Calculated properties

1. clean alpha-Al2O3 (0001), ordered monolayer of the carboxylic acid C13H26O2 (R-COOH → RCOO* + H*, R = dodecyl, H* on a surface anion), areal density 2.56 nm⁻², 1-molecule supercell: r2SCAN+rVV10 on rev-vdW-DF2 geometries (remark: this kind of calculation missed its lab check; such changes were mostly too negative) WF shift vs. uncoated substrate (flat-band vacuum-level step) -0.94 eV
2. Ag(111) (clean surface), ordered monolayer of the phosphonic acid C12H24F3O3P (R-PO(OH)2 → RPO3H* + ½ H2, R = 12,12,12-trifluorododecyl), areal density 4.63 nm⁻², 1-molecule supercell: optB88-vdW on rev-vdW-DF2 geometries (remark: this kind of calculation missed its lab check; such changes were mostly too negative; noisy by about 0.05 eV) ΔWF upon coating 0.78 eV
3. bare rutile SnO2(110), ordered monolayer of the thiol C7H8S (R-SH → RS* + H*, R = benzyl, H* on a surface anion), 4.66 molecules per nm², 2 per cell: optB88-vdW on rev-vdW-DF2 geometries (remark: this kind of calculation missed its lab check; sensitive to the slab's thickness; such changes were mostly too negative; may be far off, as the layer closes the slab's gap) WF shift vs. uncoated substrate (flat-band vacuum-level step) -2.75 eV
4. unpassivated (110) face of rutile-structured GeO2, ordered monolayer of the carboxylic acid C11H5F17O2 (R-COOH → RCOO* + H*, R = 1H,1H,2H,2H-perfluorodecyl, H* on a surface anion), areal density 3.74 nm⁻², 2-molecule supercell: optB88-vdW on rev-vdW-DF2 geometries (remark: this kind of calculation missed its lab check; sensitive to the slab's thickness; such changes were mostly too negative) WF shift vs. uncoated substrate (flat-band vacuum-level step) -0.43 eV
5. Pd(111) (clean surface), ordered monolayer of the phosphonic acid C4H11O3P (R-PO(OH)2 → RPO3H* + ½ H2, R = butyl), areal density 5.09 nm⁻², 1-molecule supercell: r2SCAN+rVV10 on rev-vdW-DF2 geometries (remark: this kind of calculation missed its lab check; r2SCAN+rVV10's magnetism here may be an artefact; such changes were mostly too negative) ΔWF upon coating -1.57 eV
6. Ir(111) (clean surface), ordered monolayer of the sulfonic acid C4H10O3S (R-SO3H → RSO3* + ½ H2, R = butyl), areal density 5.24 nm⁻², 1-molecule supercell: optB88-vdW on rev-vdW-DF2 geometries (remark: this kind of calculation missed its lab check; such changes were mostly too negative; noisy by about 0.05 eV) ΔWF upon coating -3.58 eV
7. bare tetragonal SrTiO3(001), TiO2-ended, ordered monolayer of the carboxylic acid C11H5F17O2 (R-COOH → RCOO* + H*, R = 1H,1H,2H,2H-perfluorodecyl, H* on a surface anion), 2.2 molecules per nm², 2 per cell: BEEF-vdW on rev-vdW-DF2 geometries (remark: this kind of calculation missed its lab check; such changes were mostly too negative) WF shift vs. uncoated substrate (flat-band vacuum-level step) -0.21 eV
8. Cu(110) (clean surface), ordered monolayer of the amine C10H6F17N (R-NH2 → RNH2*, R = 1H,1H,2H,2H-perfluorodecyl), areal density 3.19 nm⁻², 2-molecule supercell: BEEF-vdW on rev-vdW-DF2 geometries (remark: this kind of calculation missed its lab check; such changes were mostly too negative; a thicker slab binds a little more weakly) ΔWF upon coating -1.01 eV
9. clean AlN(10-10) surface, ordered monolayer of the carboxylic acid C3H6O2 (R-COOH → RCOO* + H*, R = ethyl, H* on a surface anion), areal density 3.24 nm⁻², 1-molecule supercell: BEEF-vdW on rev-vdW-DF2 geometries (remark: this kind of calculation missed its lab check; such changes were mostly too negative) WF shift vs. uncoated substrate (flat-band vacuum-level step) -1.77 eV
10. Pt(111) (clean surface), ordered monolayer of the carboxylic acid C9H18O2 (R-COOH → RCOO* + ½ H2, R = octyl), areal density 4.28 nm⁻², 2-molecule supercell: r2SCAN+rVV10 on rev-vdW-DF2 geometries (remark: this kind of calculation missed its lab check; such changes were mostly too negative) ΔWF upon coating -2.07 eV
11. pristine (10-10) surface of wurtzite ZnO, ordered monolayer of the carboxylic acid C11H5F17O2 (R-COOH → RCOO* + H*, R = 1H,1H,2H,2H-perfluorodecyl, H* on a surface anion), areal density 1.99 nm⁻², 1-molecule supercell: BEEF-vdW on rev-vdW-DF2 geometries (remark: this kind of calculation missed its lab check; such changes were mostly too negative) WF shift vs. uncoated substrate (flat-band vacuum-level step) -0.29 eV
12. Ni(111) (clean surface), ordered monolayer of the sulfonic acid C4H10O3S (R-SO3H → RSO3* + ½ H2, R = butyl), areal density 4.81 nm⁻², 1-molecule supercell: r2SCAN+rVV10 on rev-vdW-DF2 geometries (remark: this kind of calculation missed its lab check; such changes were mostly too negative) ΔWF upon coating -0.51 eV
13. clean TiN(100) surface, ordered monolayer of the phosphonic acid C12H24F3O3P (R-PO(OH)2 → RPO3H* + ½ H2, R = 12,12,12-trifluorododecyl), areal density 4.48 nm⁻², 2-molecule supercell: optB88-vdW on rev-vdW-DF2 geometries (remark: this kind of calculation missed its lab check; such changes were mostly too negative; noisy by about 0.05 eV) ΔWF upon coating 2.34 eV
14. clean NiAl(110) surface, ordered monolayer of the sulfonic acid C18H38O3S (R-SO3H → RSO3* + ½ H2, R = octadecyl), areal density 3.46 nm⁻², 2-molecule supercell: rev-vdW-DF2 (remark: this kind of calculation missed its lab check; such changes were mostly too negative) ΔWF upon coating -0.66 eV
15. bare Al(111), ordered monolayer of the phosphonic acid C8H19O3P (R-PO(OH)2 → RPO3* + H2, R = octyl), 4.84 molecules per nm², 1 per cell: rev-vdW-DF2 (remark: this kind of calculation missed its lab check; such changes were mostly too negative; a thicker slab binds a little more weakly; the molecules pull a cation off the surface, and may etch it) ΔWF upon coating -1.81 eV
16. unpassivated (110) face of rutile-structured TiO2, ordered monolayer of the alcohol C8H18O (R-OH → RO* + H*, R = octyl, H* on a surface anion), areal density 5.23 nm⁻², 2-molecule supercell: BEEF-vdW on rev-vdW-DF2 geometries (remark: this kind of calculation missed its lab check; sensitive to the slab's thickness; such changes were mostly too negative; protons moved, so the layer isn't quite the equation's product) WF shift vs. uncoated substrate (flat-band vacuum-level step) -2.08 eV
17. Ta(110) (clean surface), ordered monolayer of the carboxylic acid C3H6O2 (R-COOH → RCOO* + ½ H2, R = ethyl), areal density 5.21 nm⁻², 2-molecule supercell: BEEF-vdW on rev-vdW-DF2 geometries (remark: this kind of calculation missed its lab check; such changes were mostly too negative; a carboxylate has bent over, and binds through its carbon too) ΔWF upon coating -1.17 eV
18. α-quartz SiO2(0001) surface with a geminal silanol density of 9.7 nm⁻², ordered monolayer of the aminosilane C15H36N2Si (O-H* + R-SiMe2(NMe2) → O-SiMe2R* + HNMe2, R = 11-aminoundecyl), areal density 2.44 nm⁻², 2-molecule supercell: r2SCAN+rVV10 on rev-vdW-DF2 geometries (remark: this kind of calculation missed its lab check; such changes were mostly too negative) WF shift vs. uncoated substrate (flat-band vacuum-level step) -0.62 eV
19. Rh(111) (clean surface), ordered monolayer of the phosphonic acid C18H39O3P (R-PO(OH)2 → RPO3* + H2, R = octadecyl), areal density 4.02 nm⁻², 1-molecule supercell: optB88-vdW on rev-vdW-DF2 geometries (remark: this kind of calculation missed its lab check; such changes were mostly too negative; noisy by about 0.05 eV) ΔWF upon coating -1.05 eV
20. clean monoclinic ZrO2(001), ordered monolayer of the carboxylic acid C19H38O2 (R-COOH → RCOO* + H*, R = octadecyl, H* on a surface anion), areal density 3.73 nm⁻², 1-molecule supercell: BEEF-vdW on rev-vdW-DF2 geometries (remark: this kind of calculation missed its lab check; such changes were mostly too negative; the surface may rebuild to a lower form; includes a rearrangement of the surface) WF shift vs. uncoated substrate (flat-band vacuum-level step) -1.46 eV
21. Re(0001) (clean surface), ordered monolayer of the phosphonic acid C8H19O3P (R-PO(OH)2 → RPO3H* + ½ H2, R = octyl), areal density 4.36 nm⁻², 2-molecule supercell: r2SCAN+rVV10 on rev-vdW-DF2 geometries (remark: this kind of calculation missed its lab check; such changes were mostly too negative) ΔWF upon coating -2.62 eV
22. bare RuAl(110), ordered monolayer of the phosphonic acid C6H7O3P (R-PO(OH)2 → RPO3* + H2, R = phenyl), 3.19 molecules per nm², 2 per cell: rev-vdW-DF2 (remark: this kind of calculation missed its lab check; r2SCAN+rVV10's magnetism here may be an artefact; such changes were mostly too negative; the molecules pull a cation off the surface, and may etch it) ΔWF upon coating -1.55 eV
23. bare MgO(100), ordered monolayer of the carboxylic acid C13H26O2 (R-COOH → RCOO* + H*, R = dodecyl, H* on a surface anion), 4.55 molecules per nm², 2 per cell: BEEF-vdW on rev-vdW-DF2 geometries (remark: this kind of calculation missed its lab check; such changes were mostly too negative) WF shift vs. uncoated substrate (flat-band vacuum-level step) 0.90 eV
24. bare Co(0001), ordered monolayer of the carboxylic acid C12H22O2 (R-COOH → RCOO* + ½ H2, R = undec-10-enyl), 4.76 molecules per nm², 1 per cell: BEEF-vdW on rev-vdW-DF2 geometries (remark: this kind of calculation missed its lab check; such changes were mostly too negative) ΔWF upon coating -1.03 eV
25. bare Mo(110), ordered monolayer of the phosphonic acid C11H26NO3P (R-PO(OH)2 → RPO3H* + ½ H2, R = 11-aminoundecyl), 4.77 molecules per nm², 1 per cell: BEEF-vdW on rev-vdW-DF2 geometries (remark: this kind of calculation missed its lab check; such changes were mostly too negative; its size may be too small, as electrons can leak through the layer) ΔWF upon coating -2.90 eV
26. clean monoclinic HfO2(001), ordered monolayer of the thiol C7H8S (R-SH → RS* + H*, R = benzyl, H* on a surface anion), areal density 2.53 nm⁻², 2-molecule supercell: BEEF-vdW on rev-vdW-DF2 geometries (remark: this kind of calculation missed its lab check; such changes were mostly too negative; the surface may rebuild to a lower form; includes a rearrangement of the surface) WF shift vs. uncoated substrate (flat-band vacuum-level step) -0.52 eV
27. Ru(0001) (clean surface), ordered monolayer of the thiol C6H6S (R-SH → RS* + ½ H2, R = phenyl), areal density 3.97 nm⁻², 2-molecule supercell: BEEF-vdW on rev-vdW-DF2 geometries (remark: this kind of calculation missed its lab check; such changes were mostly too negative; a ring has leant over, and binds through its carbons) ΔWF upon coating -1.68 eV
28. Au(111) (clean surface), ordered monolayer of the alkyne C6H10 (R-C≡CH → RCC* + ½ H2, R = butyl), areal density 4.58 nm⁻², 1-molecule supercell: rev-vdW-DF2 (remark: this kind of calculation missed its lab check; such changes were mostly too negative; without the herringbone reconstruction) ΔWF upon coating -2.18 eV
29. bare θ-TaN(0001), ending in Ta, ordered monolayer of the amine C4H11N (R-NH2 → RNH2*, R = butyl), 3.84 molecules per nm², 2 per cell: BEEF-vdW on rev-vdW-DF2 geometries (remark: this kind of calculation missed its lab check; such changes were mostly too negative) ΔWF upon coating -2.54 eV